Computed values

Compound; Symmetry; System; Functional; Remark; Epl of the lowest plasmon mode (best-conducting or average polarization) [eV]
monoclinic Pd₂Na₇As; No. 12; -; r2SCAN, for the best-conducting or the mean polarisation; -; 8.04
κ-AlCo₃C; -; -; r2SCAN, for the best-conducting or the mean polarisation; above a zero of ε1 at 0.93 eV that is too damped to count; 17.13
hexagonal Be₄ScB; No. 191; -; r2SCAN, for the best-conducting or the mean polarisation; -; 18.45
D019 SnMg₃; -; -; r2SCAN, for the best-conducting or the mean polarisation; -; 12.52
klockmannite copper(II) selenide; -; -; r2SCAN+rVV10, for the best-conducting or the mean polarisation; -; 1.61
hexagonal strontium disilicide (SrSi₂); No. 191; wavelength: 800, thickness: 10; PBE, for the best-conducting or the mean polarisation; -; 12.97
Li3MgPt2Ge2; R3m; wavelength: 633, thickness: 10; PBEsol, for the best-conducting or the mean polarisation; -; 2.39
Y4Ga2Te3; P-3m1; -; r2SCAN+rVV10, for the best-conducting or the mean polarisation; -; 15.90
Hf2NCl2; P-3m1; -; r2SCAN+rVV10, for the best-conducting or the mean polarisation; -; 22.07
trigonal Lu₄NH₄; No. 156; -; r2SCAN+rVV10, for the best-conducting or the mean polarisation; -; 16.55
monoclinic ZnRh₂Ca₂; No. 15; -; r2SCAN, for the best-conducting or the mean polarisation; -; 7.99
hexagonal InSr₂; No. 194; -; r2SCAN, for the best-conducting or the mean polarisation; above a zero of ε1 at 1.10 eV that is too damped to count; 2.92
LiSr2Mg3; P63/mmc; -; r2SCAN, for the best-conducting or the mean polarisation; -; 9.21
PbTaSe2; P-6m2; -; r2SCAN, for the best-conducting or the mean polarisation; -; 18.27
trigonal Sr₂C₆P; No. 164; -; r2SCAN+rVV10, for the best-conducting or the mean polarisation; -; 1.84
orthorhombic Sn₂In₂Sc; No. 65; wavelength: 300, thickness: 10; PBE, for the best-conducting or the mean polarisation; -; 12.43